Simulation summary

SbOI (space group P4/nmm) was studied in HSE03, where its theoretical E_gap equals 1.8 eV.
Bi2TaAsO8 (space group P2/c) was studied in SevenNet-l3i5+D3(BJ) (machine-learned potential), where its bulk modulus equals 119 GPa.